Computed values

crystal & space group & case & functional & remark & result \\
\hline
wurtzite ZnS with 8.33% Cd on the cation sublattice & - & zero external stress, random alloy modelled by one Zn₄₄Cd₄S₄₈ SQS, no domain walls & DFT (r2SCAN) & not checked against measurements & piezoelectric constant d33 2.3 pm/V; piezoelectric constant d31 -1.4 pm/V; piezoelectric constant d15 -4.2 pm/V; piezoelectric constant d33,f of a clamped film (along c) 1.35 pm/V \\
initially bare TiN(111), ending in Ti, then modified (N replaced by 3 Cl: 1.1 per nm²) & - & recoil ejection of Cl from the surface, Cl recoil perpendicular to and away from the surface, outermost site, 3 Cl–Ti surface bonds, cell area 0.93 nm², 0 K & DFT (r2SCAN) & not checked against measurements & frozen-atom removal energy (to take neutral Cl far away with every atom frozen) 5.03 eV \\
amorphous In-Zn oxide (In:Zn = 1:2) & - & 12 O atoms (those within 4 Å of the defect) at an O vacancy (charge 0; the missing O was bonded to 2 In and 2 Zn; nearest metals In at 1.8 Å, Zn at 1.8 Å, Zn at 2.5 Å, In at 2.7 Å and Zn at 3.1 Å) & DFT (r2SCAN) & not checked against measurements; a learned potential made the glass & mean initial-state O 1s binding-energy shift (relative to the same atoms without the defect) 0.06 eV \\
MgCl2(10-14) & - & ligand transfer Cl* + Zn(CH3)2 → CH3* + ZnCl(CH3), which hands CH3 to a top Mg atom (originally bonded to 5 Cl), 1.56 nm² cell & ωB97M-V//r²SCAN+rVV10 & not checked against measurements & adsorption energy before reaction (negative if bound) -0.60 eV; reaction energy (from the separated reactants to the separated products) 1.08 eV \\
ZnGaInO₄ & #10 & Oᵢ-W_{In} complex, cation-ordered model, 6-fold O-coordinated In site, mean neighbour distance 2.19 Å, spin moment 1 μB at charge +2 and 0 μB at charge +1, higher-energy local minimum at charge +2 & DFT (r2SCAN) & one charge is never the lowest (negative U); one charge would lose its carrier to a band; such energies were too low in their lab check & vertical emission energy if radiative (electron capture at charge +2) 0.66 eV; vertical photoionization energy (hole release from charge +2) 1.13 eV \\
clean β-Ga₂O₃(010) slab & - & N atom (bonded to 2 C and Hf) of intact adsorbed Hf(NMe2)4, adsorbate coverage of 0.73 per nm² & HSE06 ΔSCF on r²SCAN+rVV10 geometries & not checked against measurements; the surface is metastable, as it has a lower form; partly dissociated, with a bond stretched by over 18%; a bond of the surface opens & core-level N 1s binding-energy shift (relative to N bonded to 2 C and Hf in gaseous Hf(NMe2)4) 0.65 eV \\
4H-SiC & - & Hᵢ-V_{Si} complex, lowest-energy configuration for each charge state & DD-r²SCAN & not checked against measurements & relaxation volume (charge 0) 3.9 Å³; slope of the formation energy with tensile biaxial strain in the (001) plane (charge 0) -89 meV/%; slope of the formation energy with tensile strain under uniaxial stress along [100] (charge 0, minimum over orientations) -49 meV/%; slope of the formation energy with tensile strain under uniaxial stress along [100] (charge 0, maximum over orientations) -28 meV/% \\
a 4-atom Nb cluster on Ti(0001) & - & unreacted with the surface & DFT-PBEsol & the same calculation in r2SCAN+rVV10 missed its lab check; the program warned about an electronic state; the slab's magnetism may be an artefact & energy of the heaped or upright form less the flat-lying form 1.44 eV \\
indium gallium oxide (amorphous, 1 In per 1 Ga) & - & In atom (bonded to 5 O and 1 H; to 5 O without the defect; 2.12 Å from the defect) at interstitial H (charge -1; as H on metal; nearest metals In at 1.8 Å, In at 2.1 Å, In at 3.1 Å, Ga at 3.3 Å and Ga at 3.3 Å) & DFT (r2SCAN) & not checked against measurements; a learned potential made the glass; usually not the lowest form at this charge; includes a lasting rearrangement of the glass; without the cell's charged background, about 0.2 eV higher per unit of positive charge; with the core hole its sign may differ & initial-state In 1s binding-energy shift (relative to its element's mean in the defect-free film) -0.07 eV; initial-state In 1s binding-energy shift (relative to the same atom without the defect) 0.06 eV \\
dissociation of [Ru(C₃H₂O₄)₂(H₂O)₂]⁻ into [Ru(C₃H₂O₄)₂(OH)(H₂O)]²⁻ and H⁺ in water & - & ligand, in any protonation state: malonate & r²SCAN-D4/SMD//B3LYP-D4 with 12 explicit outer waters & the same calculation in ωB97M-V/SMD missed its lab check; the method's mean absolute error on like measurements is 2.6 log units & pKa at 25 °C 6.2 \\
silver on the nitrogen site in freestanding monolayer h-BN & - & - & r²SCAN+rVV10 & - & most stable charge with Fermi level in mid gap 0.00 e \\
α-AlF₃(011̄2) at the hexacoordinated surface site & - & reaction Al(TMEDA)* + 3 F* → Al vacancy + AlF3(TMEDA)(g) (TMEDA = tetramethylethylenediamine) at a top Al atom (originally bonded to 6 F), 1.92 nm^2 surface supercell & r²SCAN+rVV10 & not checked against measurements & desorption energy of the etch product 6.47 eV \\